Calculated properties

hexagonal BiInCu2Ni2 (#187) by PBEsol (remark: without LO-TO splitting) -> top optical phonon 202 cm⁻¹
orthorhombic Ag8VTi5 (#65), +1.2% biaxial strain in the (001) plane by PBEsol (remark: not the ground state) -> longest distance from Ti to its first shell of neighbours 3.283 Å, strain normal to the (001) plane -0.734 %
triclinic C18H10S4 (#2), at 8 GPa by rVV10 -> volume 9.2 Å³ per atom
tetragonal In6NiCo (#123) by HSE06 -> net moment 0.19 μB per atom
trigonal Pt2VSSe5 (#156), spins ferromagnetic by r2SCAN+rVV10 -> calculated band gap 0.00 eV
CaPt2As (I-42d) by PET-OMat-S (machine-learned potential) -> volume 25.7 Å³ per atom
Ca5Ga2N4 (Cmce) by PBEsol -> volume 17.1 Å³ per atom
tetragonal AlTa4Ge (#97) by LDA -> energy of formation -0.27 eV per atom
AgInGeSe4 (I-4) by PBEsol -> calculated smallest direct gap 0.771 eV
tetragonal NiCo3Ta2Si4 (#115) by PBEsol+SOC -> largest spin moment on one atom 0.375 μB, largest orbital moment on one atom, in size 0.031 μB
pyrite-type IrO2 by r2SCAN+rVV10 -> density of states within about 0.4 eV of the Fermi level 0.620 states/eV per atom
orthorhombic AlGa2InSb4 (#40) by r²SCAN -> density 5.215 g/cm³, mean distance to the nearest neighbour 2.680 Å, lattice constant a 8.846 Å, lattice constant b 8.852 Å, lattice constant c 12.50 Å